Simulation summary

Zn4TiSiO8 [F-43m] | rigid-ion Morse (force field) | isotropic shear modulus μ (Hill approximation): 84.66 GPa | Young's modulus (Voigt–Reuss–Hill average): 218.8 GPa | stiffness matrix element C11: 252.8 GPa | stiffness matrix element C12: 136.8 GPa | stiffness matrix element C44: 109.1 GPa | highest Gamma-point phonon wavenumber of the calculated cell: 880.9 cm-1
YLuSi2O7 [C2], oxygen-site nitrogen (site 3 of 4), x_N = 14.3% | r2SCAN | total magnetic moment per cell: 1 Bohr magnetons | maximum local spin moment: 0.558 Bohr magnetons
ordered WGe0.75Si1.25 [Amm2], neutral tungsten vacancy (next to 6 Ge and 4 Si), 24-atom simulation cell, with respect to the elemental phases | PET-OMat-S (machine-learned potential) | E_f: 2.57 eV
Sr2CuTeO6 [I4/m], N substituting for O (5-fold site), 16.7% N | HSEsol (remark: doubtful) | calculated maximum gap around the Fermi energy: 1.589 eV
Ge2PbC3 [P3m1], germanium-site tin (site 2 of 2), site fraction 1/8 | PBEsol | ΔE_sub: 0.42 eV
(10-10)-oriented CrGeTe2 surface [P-3m1], d_slab = 3.6 Å | LDA | work function Φ: 5.00 eV
Na2GeS3 [Cmc21] | PBE | enthalpy of formation: -0.84 eV per atom
(110)-oriented MnCo surface [Pm-3m], d_slab = 9.9 Å | LDA | magnetic moment per atom: 1.87 μB/atom
Cd3SeTe2 [P31m] | PBE+D3(BJ) | atomic volume: 32.8 Å^3/atom
ordered Mg0.25Zn0.75O [Cm] | MACE-MPA-0 (machine-learned potential) | atomic volume: 12.3 Å^3/atom
(110)-oriented L10 NiFe surface, d_slab = 8.7 Å | r2SCAN (remark: doubtful: it includes the strain energy of another functional's geometry) | surface energy: 2.55 J/m^2
MgCdZnTe3 [Imm2] | LDA | electron effective mass m*: 0.10 mₑ
W2MoCrN4 [P-3m1] | LDA (remark: doubtful) | electronic DOS in a window of about ±0.4 eV centered on the Fermi energy: 0.488 states/eV per atom
WMoS4 [P-6m2], neutral W vacancy, under +2% of biaxial strain in the (0001) plane, 24-atom cell | LDA | calculated energy gap between occupied and unoccupied states: 0.000 eV
(100)-oriented NbMoSi4 surface [Cmmm], d_slab = 9.2 Å | PBE | mean nearest-neighbor separation: 2.595 Å | slab thickness d between the centres of the outermost atoms: 7.028 Å | minimum distance between any two atoms: 2.539 Å
In2GaSe3 [Cm], sheet, 2 layers | PBE+D3(BJ) | electron affinity: 4.45 eV
cubic yttrium sesquioxide, yttrium-site titanium (site 2 of 2), site fraction 1/16 | PBE | ΔE_sub: 2.62 eV
(100)-oriented Ti2Mo3 surface [C2/m], d_slab = 12.7 Å | RPBE (remark: doubtful: it includes the strain energy of another functional's geometry) | surface energy: 2.31 J/m^2
ordered CdS0.6Se0.4 [Cm], selenium-site bismuth (site 2 of 2), x_Bi = 25% | PBE | unit-cell parameter a: 14.32 Å | b-axis lattice constant: 4.208 Å | c: 10.64 Å | average distance from the impurity site to the 4 nearest atoms: 2.863 Å | volume change per atom: 2.677 %
(100)-oriented HfCoNiSi2 surface [I-4m2], d_slab = 3.7 Å | PBE (remark: doubtful: it includes the strain energy of another functional's geometry) | surface energy: 2.29 J/m^2
SnGeBiSb3Se8, sheet | r2SCAN (remark: doubtful: it includes the strain energy of another functional's geometry) | mixing energy relative to isostructural SnGeBi4Se8 and SnGeSb4Se8 sheets: 2.539 meV atom⁻¹
ZrSnS2Se2 [P2/m] | PBE+rVV10L (remark: doubtful: it includes the strain energy of another functional's geometry) | enthalpy of formation: -0.89 eV per atom
yttrium hexaboride [Pm-3m], neutral boron vacancy, supercell size: 28 atoms | PBE | electronic DOS in a window of about ±0.4 eV centered on the Fermi energy: 0.152 states/eV per atom
AlBN2 [Pmc21], neutral H interstitial, 64-atom cell, from the pure elements | LDA (remark: doubtful: it includes the strain energy of another functional's geometry) | E_f: 2.97 eV